Computed values

Crystal	System	Theory	Remark	Result
Mo(110) with a (2×1) array of threefold-coordinated O adatoms at a coverage of 0.5 ML	reaction H2 → H* + H* (on the surface's metal atoms), surface cell area 1.12 nm², p = 10 Pa	transition-state theory on r2SCAN+rVV10	this method missed its lab check on barriers; assumes that the H is carried off	log10 of the net turnover frequency in s⁻¹ at 150 °C, neglecting competing reactions 4.0; log10 of the net turnover frequency in s⁻¹ at 250 °C, neglecting competing reactions 3.7; log10 of the net turnover frequency in s⁻¹ at 350 °C, neglecting competing reactions 3.6; log10 of the net turnover frequency in s⁻¹ at 450 °C, neglecting competing reactions 3.5
a-HfO<sub>2</sub> slab with 6.7 surface OH per nm²	reaction O-[C4H12NSi]* + Hf(OtBu)4 → O-Hf(OtBu)3* + [C4H12NSi]OtBu (Hf(OtBu)4 = tetrakis(tert-butoxo)hafnium) at a full inhibitor layer of bis(dimethylamino)dimethylsilane (bound by SiMe2(NMe2)2 + H* → SiC4H12N* + C2H7N; 1.7 per nm²), surface cell area 1.19 nm², p = 10 Pa	transition-state theory on HSE06-D3(BJ)//r2SCAN+rVV10	not checked against measurements; crowded by its periodic images; from a constrained structure, not a true saddle; one patch of a glass that a learned potential made; the separated products may be too high; with estimated vibrations	log10 of the net turnover frequency in s⁻¹ at 150 °C, neglecting competing reactions -21.8; log10 of the net turnover frequency in s⁻¹ at 250 °C, neglecting competing reactions -18.5; log10 of the net turnover frequency in s⁻¹ at 350 °C, neglecting competing reactions -16.2
amorphous Si3N4 with 4.3 NH2 and 4.3 NH per nm²	reaction N-H* + HfCp2Cl2 → N-Hf(C5H5)2Cl* + HCl (HfCp2Cl2 = dichlorobis(cyclopentadienyl)hafnium) at a full inhibitor layer of acetic acid (bound by AcOH + NH2* → C2H3O2* + NH3; 4.3 per nm²), less one molecule per cell,, 1.16 nm² cell, gas at 10 Pa	transition-state theory on ωB97M-V//r2SCAN+rVV10	not checked against measurements; a spectator ligand has slipped on or left its metal; its edge-sharing tetrahedra may be unusually reactive; one patch of a glass that a learned potential made; the slab has a lower form; with estimated vibrations	log10 of the net turnover frequency in s⁻¹ at 150 °C, neglecting competing reactions -24.6; log10 of the net turnover frequency in s⁻¹ at 250 °C, neglecting competing reactions -20.3; log10 of the net turnover frequency in s⁻¹ at 350 °C, neglecting competing reactions -17.4
clean p(2×2)-reconstructed Si(100) surface with asymmetric dimers	reaction PH3 → PH2* + H*, surface cell area 1.18 nm², p = 10 Pa	transition-state theory on rev-vdW-DF2//r2SCAN+rVV10	this method missed its lab check on sticking probabilities; a by-product's leaving isn't counted; a lower path may exist; the product can fall back, so it assumes a further step that takes 1 s	log10 of the net turnover frequency in s⁻¹ at 150 °C, neglecting competing reactions 4.6; log10 of the net turnover frequency in s⁻¹ at 250 °C, neglecting competing reactions 4.6; log10 of the net turnover frequency in s⁻¹ at 350 °C, neglecting competing reactions 2.9; log10 of the net turnover frequency in s⁻¹ at 450 °C, neglecting competing reactions 0.9
amorphous WO<sub>3</sub> with 4.1 × 10¹⁴ OH/cm² (model of W native oxide)	reaction [C4H9O3P]H* + MoCl5 → [C4H9O3P]MoCl4* + HCl at a full inhibitor layer of butylphosphonic acid (bound by BuPO3H2 + OH* → PC4H10O3* + H2O; 1.4 per nm²), surface cell area 1.46 nm², p = 10 Pa	transition-state theory on rev-vdW-DF2//r2SCAN+rVV10	not checked against measurements; a chelated product may be lower; no saddle was found; one patch of a glass that a learned potential made; the products lie above the transition state; with estimated vibrations	log10 of the net turnover frequency in s⁻¹ at 250 °C, neglecting competing reactions -2.0; log10 of the net turnover frequency in s⁻¹ at 400 °C, neglecting competing reactions -1.1; log10 of the net turnover frequency in s⁻¹ at 550 °C, neglecting competing reactions -0.5
a-SiO<sub>2</sub> slab with 4.1 surface OH per nm²	reaction [C2F3O2]* + HfCl4 → Cl* + [C2F3O2]HfCl3 at a full inhibitor layer of CF3COOH (bound by CF3COOH + OH* → C2O2F3* + H2O; 3.4 per nm²), less one molecule per cell,, surface cell area 1.45 nm², p = 10 Pa	transition-state theory on ωB97M-V//r2SCAN+rVV10	not checked against measurements; one patch of a glass that a learned potential made; the slab has a lower form; with estimated vibrations	log10 of the net turnover frequency in s⁻¹ at 150 °C, neglecting competing reactions -4.7; log10 of the net turnover frequency in s⁻¹ at 250 °C, neglecting competing reactions -3.9; log10 of the net turnover frequency in s⁻¹ at 350 °C, neglecting competing reactions -3.4
pristine Ru(0001)	reaction Ru(cymene)(chd) → Ru(cymene)* + chd* (Ru(cymene)(chd) = (1,3-cyclohexadiene)(p-cymene)ruthenium) at a full inhibitor layer of aniline (bound by aniline → C6H6N* + ½ H2; 1.9 per nm²), surface cell area 1.57 nm², p = 10 Pa	transition-state theory on r2SCAN+rVV10	not checked against measurements; a spectator ligand has slipped on or left its metal; from a constrained structure, not a true saddle; the product can fall back, so it assumes a further step that takes 1 s; with estimated vibrations	log10 of the net turnover frequency in s⁻¹ at 150 °C, neglecting competing reactions -15.9; log10 of the net turnover frequency in s⁻¹ at 250 °C, neglecting competing reactions -15.7; log10 of the net turnover frequency in s⁻¹ at 350 °C, neglecting competing reactions -15.6
bare TiN(100)	reaction [C4H10O3Si]H* + MoO2Cl2 → [C4H10O3Si]MoOCl2(OH)* at a full inhibitor layer of butyltrihydroxysilane (bound by Si(nBu)(OH)3 → SiC4H11O3* + ½ H2; 5.6 per nm²), 1.78 nm² cell, gas at 10 Pa	transition-state theory on r2SCAN+rVV10	not checked against measurements; a higher saddle may lie on the way; the product can fall back, so it assumes a further step that takes 1 s; with estimated vibrations	log10 of the net turnover frequency in s⁻¹ at 250 °C, neglecting competing reactions -31.1; log10 of the net turnover frequency in s⁻¹ at 400 °C, neglecting competing reactions -27.5; log10 of the net turnover frequency in s⁻¹ at 550 °C, neglecting competing reactions -25.3
hydroxylated m-ZrO<sub>2</sub>(-111), bridging OH coverage 4.5 nm⁻²	reaction EtOH → OEt* + H* (by O-H scission; EtOH = ethanol), surface cell area 1.33 nm², p = 10 Pa	transition-state theory on optB88-vdW//r2SCAN+rVV10	r2SCAN+rVV10 missed its lab check on sticking probabilities; a lower path may exist; includes a rearrangement of the surface; the product can fall back, so it assumes a further step that takes 1 s; with estimated vibrations	log10 of the net turnover frequency in s⁻¹ at 150 °C, neglecting competing reactions -4.7; log10 of the net turnover frequency in s⁻¹ at 250 °C, neglecting competing reactions -4.3; log10 of the net turnover frequency in s⁻¹ at 350 °C, neglecting competing reactions -5.4; log10 of the net turnover frequency in s⁻¹ at 450 °C, neglecting competing reactions -6.4
pristine W(110)	reaction [C6H13S]* + HfCl4 → Cl* + [C6H13S]HfCl3 at a full inhibitor layer of hexanethiol (bound by HexSH → C6H13S* + ½ H2; 6.1 per nm²), less one molecule per cell,, surface cell area 1.48 nm², p = 10 Pa	transition-state theory on rev-vdW-DF2//r2SCAN+rVV10	not checked against measurements; from a constrained structure, not a true saddle; the reference layer relaxed to a lower form; the top may be a constrained point on the way into the layer; with estimated vibrations	log10 of the net turnover frequency in s⁻¹ at 150 °C, neglecting competing reactions -24.1; log10 of the net turnover frequency in s⁻¹ at 250 °C, neglecting competing reactions -19.6; log10 of the net turnover frequency in s⁻¹ at 350 °C, neglecting competing reactions -16.5
a-InGaZnO<sub>4</sub> slab with 6.9 surface OH per nm²	reaction O-[C3H9Si]* + Ru(EtCp)2 → O-Ru(EtCp)* + [C3H9Si]EtCp (Ru(EtCp)2 = bis(ethylcyclopentadienyl)ruthenium) at a full inhibitor layer of (dimethylamino)trimethylsilane (bound by SiMe3(NMe2) + H* → SiC3H9* + C2H7N; 3.4 per nm²), less one molecule per cell,, surface cell area 1.16 nm², p = 10 Pa	transition-state theory on HSE06-D3(BJ)//r2SCAN+rVV10	not checked against measurements; from a constrained structure, not a true saddle; one patch of a glass that a learned potential made; the final products' energy is unknown; the slab has a lower form; with estimated vibrations	log10 of the net turnover frequency in s⁻¹ at 150 °C, neglecting competing reactions -68.0; log10 of the net turnover frequency in s⁻¹ at 250 °C, neglecting competing reactions -55.3; log10 of the net turnover frequency in s⁻¹ at 350 °C, neglecting competing reactions -46.7
Mo native oxide, modeled as a-MoO<sub>3</sub> with 4.1 OH/nm²	reaction Hf(NO3)4 → Hf(NO3)3* + NO3*, surface cell area 1.46 nm², p = 10 Pa	transition-state theory on r2SCAN+rVV10	this method missed its lab check on sticking probabilities; a higher saddle may lie on the way; an unconfirmed saddle; an upper limit; one patch of a glass that a learned potential made; other bonds change too; the product can fall back, so it assumes a further step that takes 1 s; with estimated vibrations	log10 of the net turnover frequency in s⁻¹ at 150 °C, neglecting competing reactions -15.3; log10 of the net turnover frequency in s⁻¹ at 250 °C, neglecting competing reactions -15.2; log10 of the net turnover frequency in s⁻¹ at 350 °C, neglecting competing reactions -15.1; log10 of the net turnover frequency in s⁻¹ at 450 °C, neglecting competing reactions -15.1
a-Al<sub>2</sub>O<sub>3</sub> slab with 7.2 surface OH per nm²	reaction SiMe2(nOct)(NMe2) → SiMe2(nOct)* + NMe2* (SiMe2(nOct)(NMe2) = (dimethylamino)dimethyl(octyl)silane), surface cell area 2.22 nm², p = 10 Pa	transition-state theory on ωB97M-V//r2SCAN+rVV10	r2SCAN+rVV10 missed its lab check on sticking probabilities; a lower path may exist; crowded by its periodic images; one patch of a glass that a learned potential made; other bonds change too; the product can fall back, so it assumes a further step that takes 1 s; the slab has a lower form; with estimated vibrations	log10 of the net turnover frequency in s⁻¹ at 150 °C, neglecting competing reactions -15.5; log10 of the net turnover frequency in s⁻¹ at 250 °C, neglecting competing reactions -12.7; log10 of the net turnover frequency in s⁻¹ at 350 °C, neglecting competing reactions -13.6; log10 of the net turnover frequency in s⁻¹ at 450 °C, neglecting competing reactions -14.3
bare Cu(111)	reaction [C2H3O2]* + AlMe2(OiPr) → Me* + [C2H3O2]AlMe(OiPr)* (AlMe2(OiPr) = isopropoxodimethylaluminium) at a full inhibitor layer of acetic acid (bound by AcOH → C2H3O2* + ½ H2; 6.7 per nm²), 1.48 nm² cell, gas at 10 Pa	transition-state theory on r2SCAN+rVV10	not checked against measurements; a chelated product may be lower; from a constrained structure, not a true saddle; with estimated vibrations	log10 of the net turnover frequency in s⁻¹ at 150 °C, neglecting competing reactions -0.1; log10 of the net turnover frequency in s⁻¹ at 250 °C, neglecting competing reactions -0.4; log10 of the net turnover frequency in s⁻¹ at 350 °C, neglecting competing reactions -0.6
clean (001) surface of C54-type TiSi<sub>2</sub>	reaction Hf(NO3)4 → HfN3O10* + NO2* (in which further bonds part too), surface cell area 1.57 nm², p = 10 Pa	transition-state theory on optB88-vdW//r2SCAN+rVV10	r2SCAN+rVV10 missed its lab check on sticking probabilities; a lower, reacted state exists; a structure isn't fully relaxed; an upper limit; includes a rearrangement of the surface; its electronic state is in doubt; no saddle was found; other bonds change too; the slab has a lower form	log10 of the net turnover frequency in s⁻¹ at 150 °C, neglecting competing reactions 4.1; log10 of the net turnover frequency in s⁻¹ at 250 °C, neglecting competing reactions 4.0; log10 of the net turnover frequency in s⁻¹ at 350 °C, neglecting competing reactions 4.0; log10 of the net turnover frequency in s⁻¹ at 450 °C, neglecting competing reactions 4.0
a-Ta<sub>2</sub>O<sub>5</sub> slab with 4.7 surface OH per nm²	reaction C5H7O2* + H2 → Hacac + H* at a full inhibitor layer of acetylacetone (enol) (bound by Hacac + OH* → C5H7O2* + H2O; 3.1 per nm²), surface cell area 1.27 nm², p = 10 Pa	transition-state theory on rev-vdW-DF2//r2SCAN+rVV10	r2SCAN+rVV10 missed its lab check on layers' densities and losses; one patch of a glass that a learned potential made; the loss may only thin the layer; the slab has a lower form	log10 of the net turnover frequency in s⁻¹ at 150 °C, neglecting competing reactions -14.3; log10 of the net turnover frequency in s⁻¹ at 250 °C, neglecting competing reactions -9.9; log10 of the net turnover frequency in s⁻¹ at 350 °C, neglecting competing reactions -7.1; log10 of the net turnover frequency in s⁻¹ at 450 °C, neglecting competing reactions -5.4